DFT results

SevenNet-0 (machine-learned potential) predicts that W2Cu (P-3m1) has an isotropic shear modulus μ (Hill approximation) of 36.59 GPa, an isotropic Young's modulus in the Voigt–Reuss–Hill (VRH) scheme of 104.7 GPa, a stiffness matrix element C11 of 351.8 GPa, a stiffness matrix element C12 of 231.7 GPa, a stiffness matrix element C13 of 153.3 GPa and a stiffness matrix element C33 of 505.1 GPa.